DFT results

crystal  symmetry  method  result
La2Be2TiO7  P-421m, #113  DD-r2SCANH with spin-orbit coupling  difference between the lowest direct and fundamental band gaps (E_dir − Eg) in DD-r2SCANH 0.02 eV
Sr2NbMoO6  P63/mmc, #194  r2SCAN+rVV10  calculated energy gap 0.10 eV
LiScTiO4  Imma, #74  HSE06 hybrid DFT  calculated minimum direct band gap 4.17 eV
BeHAsO4·H2O  P1, #1  r2SCAN+rVV10  D_calc 2.84 g/cm^3; energy above the lowest-energy combination of other phases 16 meV/atom; cohesive energy per atom 4.37 eV/atom
W2IrB7  P-6m2, #187  r2SCAN meta-GGA  formation energy per atom -0.27 eV/atom
elpasolite Cs2LiLaCl6  Fm-3m  r2SCAN+rVV10  bulk modulus B0 25 GPa
LaPtIn4  Pmma, #51  r2SCAN meta-GGA  formation energy per atom -0.59 eV/atom
PdI2Br2  Cmmm  rev-vdW-DF2  calculated energy gap 0.00 eV
CdZnGeS4  I-4, #82  HSE06 hybrid DFT  formation energy per atom -0.66 eV/atom
NaTlS2  P63/mmc, #194  r2SCAN meta-GGA  atomic volume 22.7 A^3/atom
Li3Co2(PO4)(P2O7)  P1, #1  r2SCAN+U  formation energy per atom -2.32 eV/atom
TlCuOF  Ima2, #46  r2SCAN meta-GGA  D_calc 8.19 g/cm^3; energy above the lowest-energy combination of other phases 192 meV/atom; cohesive energy per atom 3.55 eV/atom; D(EF) 0.03 per eV per atom
MnRhSi  Pnma, #62  r2SCAN meta-GGA  atomic volume 13.9 A^3/atom
LiAlO2  Fd-3m  HSE06 hybrid DFT  calculated energy gap 8.34 eV
AuP  I4/mmm  r2SCAN meta-GGA  formation energy per atom -0.10 eV/atom
Cs3Al2H5  Cmmm  HSE06 hybrid DFT  net magnetization 0.00 μB/atom